crystal; space group; case; method; result
SiGeTe2I2; P-1; -; PET-MAD-S 1.6+D3(BJ) (machine-learned potential); "G_H 9.38 GPa; Hill-averaged Young's modulus 23.36 GPa; highest Gamma-point phonon wavenumber of the calculated cell 408.8 cm⁻¹; mixing energy relative to SiTeI and GeTeI in the C2/m structure -0.216 meV per atom; Poisson's ratio ν_H in the Hill approximation 0.244"
Ti2ZrNi4Sb4; I-42m; -; PET-OMat-S (machine-learned potential); lowest q = 0 optical phonon frequency ν_opt (minus sign if imaginary) 96.86 cm⁻¹
MgPd2As; Fm-3m; -; r2SCAN meta-GGA; calculated band gap E_g 0.00 eV
Si3C; Pmn2_1; under biaxial strain of -1.5% in the (100) plane, other dimensions fixed; Tersoff (force field); "strain energy E_s 7.830 meV per atom; average of the two in-plane principal stresses (tension taken as positive) -6.031 GPa"